Computed values

Formula & Functional & r(Al···H) of the scissile bond in the transition structure [Å] & Modulus of the imaginary harmonic frequency of the transition structure on a rigid slab [cm-1] & net Bader charge of the adsorbate at the transition state [e] & Zero-point vibrational energy correction to the forward reaction barrier [eV] \\
\hline
surface decomposition of AlHF2* to AlF2* + H* on the Al termination of Ni2Al3(10-11) & rev-vdW-DF2 & 3.53 & 34 & -1.50 & -0.03 \\